Calculated properties

Compound & Case & Theory & Remark & Areal density of contacts from the film's Mg to the electrode's Al [per nm²] & Shortest length of contacts from the film's Mg to the electrode's Al [Å] & Mean length of contacts from the film's Mg to the electrode's Al [Å] \\
\hline
shorted thin-film capacitor of wurtzite-structured Zn0.67Mg0.33O(0001) with Al-terminated RuAl(001) as top and bottom electrodes & 8 cation planes thick, ordered alloy with zigzag chains of the rarer cation, CsCl-type RuAl strained to fit the film, abrupt single-domain model, at the interface that the polarization points away from & r2SCAN+rVV10 & not checked against measurements; the electrode is strained by up to 5.9% & 8.6 & 3.01 & 3.08 \\